Co at the Ir(111)/N-terminated wurtzite AlN(0001̄) coincidence interface, one solute atom per 0.77 nm², matched at 4:3 surface cells, rotated by 30°, AlN strained by 1% and 1% / DFT (PBEsol) (remark: the same calculation in r2SCAN missed its lab check; an idealized interface, with no sites tried inside the AlN; the fracture surfaces are metastable; includes a transfer of charge that parted faces wouldn't have) / ΔW_sep per solute atom (Rice-Wang), solute on the AlN fracture surface, negative for embrittlement: -0.38 eV
B at the Σ3 (112)[1-10] symmetric tilt grain boundary (coherent twin) in bcc W, interstitial, 2.71 solute atoms per nm² / PBEsol + spin-orbit coupling + Landauer transport (remark: the same calculation in r2SCAN missed its lab check on pure metals' clean boundaries; may not be converged) / Δγ_GB (specific resistance change from the clean GB): 0.17 fΩ m² / resistance-area product: 1.35 fΩ m² / mean reflection coefficient for electrons: 51.4 % / G/A (Landauer): 0.3796 ×10¹⁵ S/m²
polar Pca2₁ phase of HfO₂ with 6.25 cat.% La and compensating vacancies on 1.56% of O sites, clamped to the polar phase's (001) plane at 0% biaxial strain, in its own lowest orientation, one quasi-random Hf30La2O63 cell / DFT-LDA (remark: not checked against measurements) / energy above the polar Pca2_1 film: 0.0 meV per formula unit
Bi1 Sb1 Te3 (No. 10), B at the Te position, an ordered alloy, on the 2n site with 1 Sb + 2 Bi neighbours at a mean 3.04 Å / r²SCAN+rVV10 with HSE06 band edges (remark: an unsure finite-size correction; spin-orbit coupling matters here, and is left out; a charge may not be stable; this method missed its lab check) / (1-/3-) level relative to the valence band maximum: 0.45 eV / (1-/3-) level's depth below the conduction band minimum: 0.16 eV
initially bare m-WO₃(001) at an oxygen replacement density of 5.5 nm⁻², with 2 Br taking the place of each O, removal of one surface atom as WO2Br2(g), 1.08 nm² cell / RPBE//r²SCAN+rVV10 (remark: not checked against measurements; a rebuilt layer, which a real surface needn't reach; an upper bound) / energy cost of removal at the easiest site found, with any ligands abstracted from the surface: -0.91 eV
hafnium (Hf) (No. 194), Ge impurity / PBEsol on r²SCAN geometries (remark: the same calculation in r2SCAN missed its lab check on differences between solutes) / equilibrium activation enthalpy of vacancy-assisted diffusion, with its most stable site as the zero of energy: 3.11 eV
Co (Fm-3m), solute Ag on the (111) surface, unreconstructed, with the B step (close-packed, with a triangular microfacet), on the vicinal (332) surface with terraces 11.3 Å wide, one Ag per 7.3 Å of step, with Ag in place of a top-layer Co atom in the terrace's middle / DFT (PBEsol) / z − z(unrelaxed terrace): 0.48 Å / nearest Ag–Co separation: 2.55 Å
silver (Ag) (No. 225), vacancy-assisted Si migration, on Ag's site, paired with a vacancy of Ag / RPBE on r²SCAN geometries (remark: not checked against measurements) / E_m (3D): 0.37 eV / highest transition-state energy among the impurity hops, referenced to the ground-state impurity–vacancy complex: 0.37 eV / solute–vacancy binding energy (positive = attractive): 0.08 eV